formula & space group & theory & vibrational free energy (50 K) [meV/atom] & vibrational free energy (100 K) [meV/atom] & vibrational free energy (200 K) [meV/atom] & vibrational free energy (298 K) [meV/atom] & vibrational free energy (600 K) [meV/atom] & vibrational free energy (1000 K) [meV/atom] \\
\hline
TiMnIrSi & F-43m & r2SCAN meta-GGA & 47 & 45 & 34 & 14 & -88 & -281 \\
β-silylpotassium & - & r2SCAN meta-GGA & 132 & 129 & 118 & 101 & 22 & -128 \\
Mn2Ta2O7 & C2/m & r2SCAN+U & 63 & 61 & 49 & 28 & -69 & -255 \\
scandium triiodide (ScI₃) & R3̄ & r2SCAN+rVV10 & 18 & 10 & -21 & -64 & -239 & -530 \\
V₂Ca₂SrO₈ & R3̄ & r2SCAN meta-GGA & 67 & 66 & 55 & 37 & -55 & -232 \\
IrYBa₂O₆ & Fm3̄m & r2SCAN meta-GGA & 52 & 50 & 37 & 15 & -91 & -288 \\
SiS & Cmc21 & r2SCAN+rVV10 & 56 & 54 & 41 & 20 & -82 & -274 \\
Sr6TeSe2S3 & C2/m & r2SCAN+rVV10 & 25 & 20 & -3 & -37 & -185 & -441 \\
CrBiO₄F & C2/m & r2SCAN meta-GGA & 63 & 60 & 45 & 22 & -85 & -282 \\
Ga₄V₂Hf & I4/mmm & r2SCAN meta-GGA & 34 & 31 & 15 & -12 & -138 & -363 \\
TaRhO₄ & I4₁md & r2SCAN meta-GGA & 73 & 71 & 64 & 49 & -31 & -192 \\
barium magnesium diphosphate (BaMgP₂O₇) & P2₁/c & r2SCAN meta-GGA & 89 & 88 & 79 & 63 & -15 & -170 \\
ZnEuSbF & P4/nmm & r2SCAN meta-GGA & 24 & 18 & -6 & -42 & -196 & -460 \\
Ac2BiIrO8 & P-1 & r2SCAN meta-GGA & 58 & 55 & 43 & 23 & -77 & -265 \\
C₁₄H₁₄CdN₄S₂ & P2₁/c & r2SCAN+rVV10 & 199 & 197 & 189 & 178 & 121 & 8 \\
ScCuSe₂ & C2/m & r2SCAN meta-GGA & 28 & 24 & 3 & -29 & -169 & -415 \\
Ni₂Ta₄C & Fd3̄m & r2SCAN meta-GGA & 42 & 39 & 22 & -5 & -127 & -347 \\
carlfriesite (CaTe₃O₈) & - & r2SCAN meta-GGA & 67 & 65 & 56 & 39 & -47 & -217 \\
BeCdO₂ & Pna2₁ & r2SCAN meta-GGA & 78 & 76 & 68 & 53 & -26 & -185 \\
cubic titanium trialuminide & - & r2SCAN meta-GGA & 48 & 47 & 38 & 20 & -77 & -262 \\
yttrium oxyorthogermanate (Y₂GeO₅) & Pnma & r2SCAN meta-GGA & 67 & 66 & 58 & 43 & -40 & -206 \\
Ba2LaRuO6 & R-3 & r2SCAN meta-GGA & 50 & 47 & 32 & 8 & -104 & -309 \\
Al₂Au₂Ce & P4/nmm & r2SCAN meta-GGA & 28 & 22 & -2 & -36 & -185 & -442 \\
arsenopyrite-type RuSbS & - & r2SCAN meta-GGA & 42 & 40 & 28 & 5 & -105 & -309 \\